Calculated properties

alpha-cristobalite SiO2 (101) surface carrying 4.9 × 10¹⁴ single silanols/cm², band of the bend of OH bonded to Si (one mode per cell) at the reacting site before the step Hf-O-H* + SiCl4 → Hf-O-SiCl3* + HCl (earlier: HfCl4 binds at O-H and loses Cl as HCl, then H2O replaces the grafted group's Cl with OH, releasing HCl (three times)), simulation cell of 1.6 nm²
functional: PBEsol
remark: such values missed their lab check in r2SCAN+rVV10
ω_harm: 1106 cm-1

clean Si(001)-(2×1) surface, band of the antisymmetric stretch of H bonded to Ge and Si (one mode per cell) at the reacting site after the step Ge2H6(g) → Ge2H5* + H* (at neighbouring atoms of two dimers in one row (bare Si and bare Si)), simulation cell of 2.4 nm²
functional: rev-vdW-DF2
remark: the product may have lower forms
ω_harm: 1484 cm-1